First-principles data

Crystal & Symmetry & Case & Functional & Calculated energy gap [eV] \\
\hline
C$_{6}$H$_{3}$I$_{3}$ & P2$_{1}$2$_{1}$2$_{1}$ & under 1.5 GPa & DSH & 4.7 \\
WSeTe & P3m1 & - & DFT-HSE06 & 0.0 \\
C$_{5}$H$_{4}$O$_{3}$ & P2$_{1}$/c & - & HSE06+D3 & 4.7 \\
CdSeO4 & Cmcm & - & DFT-HSE06 & 3.9 \\
KMnCl3 & Pm-3m & -1% biaxial strain in the (111) plane & DFT-r2SCAN & 3.8 \\
BiSb$_{3}$S$_{6}$ & C2/c & - & DFT-HSE06 & 0.0 \\
Ni3AuInBi & P-6m2 & - & DFT-r2SCAN & 0.0 \\
Sc$_{5}$Bi$_{4}$Se & Immm & - & DFT-PBEsol & 0.0 \\